Simulation summary

formula & system & method & remark & result \\
\hline
C at the Σ9 (114)[1-10] symmetric tilt grain boundary in fcc Ir & one solute atom per 1.25 nm² & DFT-r2SCAN & not checked against measurements; the parted cell's thin grains changed as it relaxed & free-surface segregation energy from an interstitial site in bulk Ir (negative if bound) (solute left where the cleavage finds it) -2.60 eV \\
interfacial H in the Ir(111)/bcc-Ta(110) coincidence-lattice supercell & one impurity atom per 0.77 nm², near-coincidence match of 6:5 surface cells, in-plane rotation 19.5°, misfit accommodated by straining the tantalum 0.8% and -1.3% & DFT-r2SCAN & not checked against measurements; an idealized interface, with no sites tried inside the Ta; the conductor would break within itself first & free-surface segregation energy from an interstitial site in bulk Ir (negative if bound) (solute on the Ta fracture surface) -2.17 eV \\
N at the coherent interface of Ir(111) with Ru(0001) & one solute atom per 0.77 nm², matched at 1:1 surface cells, rotated by 0°, Ru strained by 0.5% and 0.5% & DFT-r2SCAN & not checked against measurements; an idealized interface, with no sites tried inside the Ru; the conductor would break within itself first & free-surface segregation energy from an interstitial site in bulk Ir (negative if bound) (solute on the Ir fracture surface) -3.06 eV \\
C at the Ir(111)/TiN(111) coincidence interface with N-terminated TiN & one impurity atom per 1.02 nm², near-coincidence match of 16:13 surface cells, in-plane rotation 13.9°, misfit accommodated by straining TiN 0.8% and 0.8% & DFT-r2SCAN & not checked against measurements; an idealized interface, with no sites tried inside the TiN & free-surface segregation energy from an interstitial site in bulk Ir (negative if bound) (solute on the Ir fracture surface) -2.68 eV \\